[r2SCAN+U] Rb3Cu2PdF9 [C2]: atomic volume = 15 Å³/atom